Computed values

An iridium substitutional on platinum (4-fold site) in Ca₂Pt₃PdAl₄ in P4̄m2, No. 115 (site fraction 1/12) was studied in HSE (remark: doubtful: it includes the strain energy of another functional's geometry), where its substitutional energy equals 0.59 eV. Within GGA-PBEsol, a lead substitutional on tin (next to 4 Si) in Sn₃Ge₃Si₂ in Pmm2, No. 25 (site fraction 1/12) is found to have a substitutional energy of 0.67 eV. Within GGA-PBEsol, Hf₂Sn in I4/mmm, No. 139 is found to have an average volume per atom of 21.2 Å3/atom. Within r²SCAN, Fe₃Pt₆Mn₂Ni in C2/m, No. 12 (remark: not the ground state) is found to have an average volume per atom of 14.2 Å3/atom. The (10-10) surface of CaZnO2 in P3121 (6.3 Å film) was studied in HSE, where its ionization energy equals 5.64 eV. Within HSE, the (100) MnPd₈ surface in I4/mmm, No. 139 (8.2 Å thin film) is found to have a mean density of states in a window of roughly ±0.2 eV centred on E_F of 0.421 states/eV per atom, a spin polarisation near the Fermi level of -43.93 % and a largest local magnetic moment (spin contribution) of 4.407 μB. Within LDA, CaBiBS₄ in C2/m, No. 12 is found to have an electron band mass of 0.31 m_e. Within PBEsol+D3(BJ), a neutral gallium-on-phosphorus antisite defect (next to 2 Ga and 2 In) in InGa₆P₂As₅ in Cm, No. 8 (28-atom supercell) is found to have a computed energy gap between occupied and unoccupied states of 0.000 eV.